Computed values

According to r2SCAN+rVV10, a freestanding (112)-oriented tetragonal ZrO2 (P42/nmc) thin film with a thickness of 8 cation layers (indexed on a 3.6 × 3.6 × 5.2 Å cell, with 3 HCl taken up on each face per 37 Å² cell) (remark: not checked against measurements; it may have no barrier to the lower form; only metastable) has a cation Bader charge averaged over cation layer 1 on both sides (layer 1 = outermost) of 2.64 e, a cation Bader charge averaged over cation layer 2 on both sides (layer 1 = outermost) of 2.67 e, a cation Bader charge averaged over cation layer 3 on both sides (layer 1 = outermost) of 2.68 e and a cation Bader charge averaged over cation layer 4 on both sides (layer 1 = outermost) of 2.68 e.
According to r2SCAN+rVV10, a free-standing (110) film of 8 cation layers cut from polar orthorhombic (Pca21) Hf0.5Zr0.5O2 (polar axis c, Hf and Zr in alternate planes, with 3 × (O added as a peroxide) on each face per 37 Å² cell) (remark: not checked against measurements) has an average cation Bader charge in cation layer 1 (counted from the surface with the higher vacuum level) of 2.59 e, an average cation Bader charge in cation layer 2 (counted from the surface with the higher vacuum level) of 2.65 e, an average cation Bader charge in cation layer 3 (counted from the surface with the higher vacuum level) of 2.67 e, an average cation Bader charge in cation layer 4 (counted from the surface with the higher vacuum level) of 2.67 e, an average cation Bader charge in cation layer 5 (counted from the surface with the higher vacuum level) of 2.67 e and an average cation Bader charge in cation layer 6 (counted from the surface with the higher vacuum level) of 2.68 e.